DFT results

Within r2SCAN+rVV10, CsCl-type lanthanum monobismuthide is found to have an average DOS within approximately ±0.2 eV of the Fermi level of 0.647 states/eV per atom and a ⟨vF⟩ of 3.570 10⁵ m/s.
Mo5W4Al (space group P4/mmm) (keeping the Ta5W4Al lattice) was studied in r2SCAN+D3(BJ)-ATM, where its average DOS within approximately ±0.2 eV of the Fermi level equals 0.776 states/eV per atom.
ZrSi4C3Ge2 (space group Imm2) was studied in r2SCAN+rVV10, where its average DOS within approximately ±0.2 eV of the Fermi level equals 0.241 states/eV per atom.
ZrNb4 (space group C2/m) was studied in DFT-PBEsol, where its average DOS within approximately ±0.2 eV of the Fermi level equals 1.577 states/eV per atom.
Ti3S4Te2 (space group P-3m1) (-0.75% equibiaxial strain in (0001)) was studied in rev-vdW-DF2, where its average DOS within approximately ±0.2 eV of the Fermi level equals 0.420 states/eV per atom, its E_strain equals 1.206 meV/atom and its average in-plane stress (σxx + σyy)/2 (tensile > 0) equals -1.085 GPa.
Within DFT (LDA), Pt2In (space group P63/mmc) (+1% biaxial strain in the (0001) plane) is found to have an average DOS within approximately ±0.2 eV of the Fermi level of 0.347 states/eV per atom.
NpAsTe (space group P4/nmm) was studied in DFT-r2SCAN, where its average DOS within approximately ±0.2 eV of the Fermi level equals 1.385 states/eV per atom, its spin polarization P close to the Fermi level equals 88.51 % and its largest single-site spin moment (m_max) equals 3.487 μB.
Zr7AlN2 (space group Fm-3m) was studied in BEEF-vdW, where its average DOS within approximately ±0.2 eV of the Fermi level equals 0.893 states/eV per atom, its G_VRH equals 59.50 GPa, its E_Hill equals 156.1 GPa, its elastic stiffness coefficient c11 equals 216.4 GPa, its elastic stiffness coefficient c12 equals 99.05 GPa and its elastic stiffness coefficient c44 equals 60.05 GPa.